At the DFT (r2SCAN) level, Li2CaPb (space group Fm-3m, no. 225) shows a net magnetic moment μ of 0.0 Bohr magnetons per atom. According to phonons alone in PBEsol, at 300 K, shandite-type Pd3Pb2Se2 has an electron mean free path at 300 K of 5.3 nm. According to phonons alone in PBEsol, at 300 K, TiGeSb (space group P4/nmm, no. 129) has an electron mean free path at 300 K of 8.6 nm. According to HSE06 with spin-orbit coupling, Ba5Sb2Te5F6 (space group Cm, no. 8) has a valley splitting at the valence band maximum (HSE06) of 0.000 meV and a HSE06+SOC band gap indirectness (E_dir − Eg) of 0.22 eV. At the DD-r2SCANH with spin-orbit coupling level, RbTlCr2O8 (space group C2/m, no. 12) shows a calculated bandgap of 4.4 eV. At the DFT (r2SCAN) level, KNaB2O4 (space group P1, no. 1) (remark: without LO-TO splitting) shows a highest optical phonon frequency at Γ of 1560 cm^-1. At the DFT (r2SCAN) level, Pd5CdSe (space group P4/mmm, no. 123) shows a formation energy per atom of -0.3 eV/atom. According to DFT (r2SCAN), zircon-type TaBO4 has a highest Γ-point phonon frequency without LO–TO splitting of 1004 cm^-1, a Raman shift of the strongest line from 700 to 1400 cm⁻¹ of 982 cm^-1, a Raman scattering efficiency of the strongest peak in the 700–1400 cm⁻¹ range of 228.9 10⁻⁹ per cm and steradian, a differential Raman cross-section per unit volume summed over all non-LO lines between 700 and 1400 cm⁻¹ of 353.2 10⁻⁹ per cm and steradian and an area of the dominant Raman band in the 700–1400 cm⁻¹ window normalised to the whole-spectrum area of 34 %. At the DFT (r2SCAN) level, Zr3AsSe3 (space group P63/m) shows a spin polarization of the current (negative for minority spin) of 0.0 %, an ωp,min over all directions of 1.38 eV, a maximum plasma frequency over all directions of 2.43 eV, a ρ0λ of 39.0 10⁻¹⁶ Ω m², a minimum ρλ over the transport axes of 20.7 10⁻¹⁶ Ω m² and a product of bulk resistivity and mean free path along the least favourable axis of 70.3 10⁻¹⁶ Ω m². According to r2SCAN+rVV10, SrZrN2 (space group R-3m, no. 166) has a mass per unit volume of 5.94 g/cm^3, an E_hull (compound itself excluded from the hull) of -98 meV/atom and a cohesive energy (E_coh) of 6.02 eV/atom. In the lab, CuSe (P63/mmc) shows a density of 5.99 g/cm³ (298 K) and a cohesive energy of 603 kJ/mol (heats of formation). According to r2SCAN+rVV10, CuSe (space group P-6m2, no. 187) has a mass per unit volume of 6.04 g/cm^3, a cohesive energy (E_coh) of 3.58 eV/atom and an electronic DOS g(EF) of 0.28 per eV per atom. As measured, MoSe2 (P63/mmc) has an electron mass of 0.8 m_e (monolayer). At the r2SCAN+D4 level, 3R-MoSe2 (space group R3m) shows an average electron effective mass of 0.80 m_0. According to DFT (r2SCAN), GdOsH6 (space group R3m, no. 160) has a cell volume per atom of 11 Å³/atom. According to DFT (r2SCAN), LaBN (space group Cmcm, no. 63) has a formation energy per atom of -1.2 eV/atom. At the DFT (r2SCAN) level, TiCo2Rh (space group P4/mmm) shows a maximum local magnetic moment of 1.72 μ_B, a magnetic polarization J of 0.64 T, a magnitude of the spin polarization at the Fermi level of 82 % and an energetic preference for ferromagnetism over the lowest-lying alternative ordering of 21 meV per magnetic atom. In the lab, PbS (Fm-3m) shows an electron mass of 0.1 m_e and a hole mass of 0.1 m_e. At the DFT (r2SCAN) level, PbS (space group C2/m, no. 12) shows an electron density-of-states effective mass of 0.78 m_0, a m*e along the lightest axis of 0.32 m_0, an electron effective mass in the heaviest direction of 0.52 m_0, an energy separation to the next conduction band at the CBM of 0.35 eV, a DOS effective mass md* for holes of 1.31 m_0 and a hole effective mass in the lightest direction of 0.23 m_0. At the DFT (r2SCAN) level, cubic LiRhO2 shows a formation energy per atom of -1.4 eV/atom. According to DFT (r2SCAN), In2GaAlO6 (space group P-6m2, no. 187) has a cell volume per atom of 11 Å³/atom. At the hybrid DFT (HSE06) level, CsK2As7P4 (space group P21/c, no. 14) shows a calculated direct band gap of 2.08 eV. According to phonons alone in r2SCAN, at 300 K, SrLaPt2Sb2 (space group P63/mmc, no. 194) has an electron mean free path λ at 300 K (r2SCAN) of 6.7 nm. As measured, ZnO (P63mc) has a size of the birefringence of 0.016 (zincite, at 589 nm, natural crystal, 99.63% ZnO) and a refractive index of 2.01 (at 633 nm). At the an independent-particle absorption spectrum (r2SCAN, shifted to HSE06's gap) level, wurtzite ZnO shows a birefringence (λ = 589 nm) of 0.004, an index of refraction at 589 nm of 2.05 and a calculated optical absorption edge minus bandgap of 0.01 eV. At the r2SCAN+rVV10 level, Li7Ba2Au (space group R3m, no. 160) shows a mass per unit volume of 3.03 g/cm^3 and a cohesive energy (E_coh) of 2.08 eV/atom. According to DFT (PBEsol), Co2BeAl (space group Fm-3m, no. 225) has a formation energy per atom of -0.4 eV/atom. According to r2SCAN+rVV10, CaHBr (space group R-3m, no. 166) has a calculated direct band gap of 4.29 eV.